Within rev-vdW-DF2, CHCO* on Rh(100) is found to have a shortest bond from adsorbate C to surface Rh of 2.04 Å, a C-H bond length within the adsorbate of 1.10 Å, a C-C bond length within the adsorbate of 1.46 Å and a C-O bond length within the adsorbate of 1.22 Å.

Within rev-vdW-DF2, CO adsorbed on Si-terminated MnP-type RhSi(011) (axes b < a < c) precovered with 2.5 Cl per nm² (1.58 nm² cell) is found to have a shortest bond from adsorbate C to surface Rh of 2.00 Å and a C-O bond length within the adsorbate of 1.17 Å.